Computed values

compound, symmetry, system, functional, remark, result
Cu2CdGeSeS3, Cm, Cm order with 67% unlike pairs, DFT-HSE06, -, volume per atom 20.9 A^3/atom
TiHf2Mg2, I4/mmm, -, DFT-PBEsol, -, density of electronic states g(E) within roughly 0.2 eV on either side of the Fermi level 0.700 states/eV per atom
Ag2Mg3P2S, P4/mmm, -, DFT-r2SCAN, -, lattice parameter a 3.883 Å; cell length c 9.516 Å; density 4.429 g/cm3; average nearest-neighbour interatomic distance 2.636 Å; min. Ag–1NN distance 2.746 Å; longest Ag–neighbour distance in the first coordination sphere 3.020 Å
AgCu2, I4/mmm, fixed Pd2Ag cell, DFT-PBEsol, -, C13 44.30 GPa; C33 71.82 GPa; C44 28.81 GPa; VRH Poisson's ratio 0.319; polycrystalline P-wave velocity 3.321 km s⁻¹; transverse wave speed c_T in a polycrystalline solid 1.713 km s⁻¹
BaScCuTe2Se, Cmc21, -, DFT-r2SCAN, -, lattice parameter a 4.227 Å; lattice constant b 14.60 Å; cell length c 10.97 Å; density 5.693 g/cm3; average nearest-neighbour interatomic distance 2.695 Å
Pd6FeSb, P4/mmm, (001)-plane biaxial strain: +1.5%, DFT-r2SCAN, -, magnetic moment per atom 0.59 μ_B/atom
β-FeBiO3, Pnma, at a pressure of 4 GPa, DFT-r2SCAN, not the ground state, longest Fe–neighbour distance in the first coordination sphere 2.036 Å; ΔV/V -2.106 %
B3Al4As6P, Imm2, -, PET-OMAD-S (machine-learned potential), -, lowest zone-center optical phonon frequency (negative if imaginary) 50.40 cm⁻¹